Calculations on CdSn3Se4 (P4/mmm, #123) (strained +1.5% in shear between [100] and [001]) with HSE06 yield a calculated band gap of 0.00 eV.
Calculations on Ni2AgCuIn2 (P3m1) (-3% biaxial strain in the (11-20) plane) with r²SCAN+rVV10 (remark: doubtful) yield an energy relative to the unstrained cell of 18.60 meV/atom.
Calculations on TiZnIn2 (P4/mmm, #123) with PET-OMAD-S (machine-learned potential) yield a bulk modulus of 89 GPa.
Calculations on Zr3Sn (P63/mmc) with SCAN yield a calculated band gap of 0.00 eV. Measurements on Zr3Sn (A15, Pm-3n) find a band gap of 0 eV (a metal, no gap).
Calculations on Al4PAs3 (Amm2, #38) with PET-OMAD-S (machine-learned potential) yield a bulk modulus of 71 GPa.
With HSE06, we obtain for GaAl3N2As2 (P3m1) a density of states within about 0.2 eV of the Fermi level of 0.082 states/eV per atom.
Calculations on YIn2AlN4 (Pm, #6) with PET-OMAD-S (machine-learned potential) yield a bulk modulus of 137 GPa.
With r²SCAN, we obtain for SrLaCo2N2 (P-4m2, #115) (using the SrLaRh2N2 cell parameters) (remark: without LO-TO splitting) a top optical phonon of 502 cm⁻¹.
With r²SCAN, we obtain for ScGa (Cmcm) a mean Fermi velocity of 3.233 10⁵ m/s.
Calculations on AgGaTe2 (I-42d) (+3% biaxial strain in the (110) plane) with PET-OMat-S (machine-learned potential) yield a lowest optical phonon at the zone centre (negative if imaginary) of 30.88 cm⁻¹.
Calculations on 2H-WSe2 (P63/mmc, #194) with GW (G0W0 from PBEsol) yield a calculated band gap of 1.32 eV. When it is measured, the band gap is 1.2 eV (n-type).
With HSE06, we obtain for fcc Au (-0.75% [111] uniaxial strain) a density of states within about 0.2 eV of the Fermi level of 0.235 states/eV per atom, a mean Fermi velocity of 16.34 10⁵ m/s, an energy relative to the unstrained cell of 0.534 meV/atom and a uniaxial stress, positive in tension of -0.952 GPa.
Calculations on BaCaNb2O6 (Fm-3m, #225) (P = 7.5 GPa) with r²SCAN+SOC yield a volume of 12.8 Å³ per atom.
With HISS, we obtain for BaMgN12 (F222) a highest zone-centre vibration of the computed cell of 2265 cm⁻¹.
Calculations on TiVSi2 (Immm, #71) with HSE12+SOC yield a density of states within about 0.2 eV of the Fermi level of 0.337 states/eV per atom and a mean Fermi velocity of 6.607 10⁵ m/s.
With GGA-PBEsol, we obtain for Mn2CoPt9 (P-3m1) (remark: not the ground state) a transverse speed of sound in a polycrystal of 2.375 km/s and an elastic Debye temperature of 325.5 K.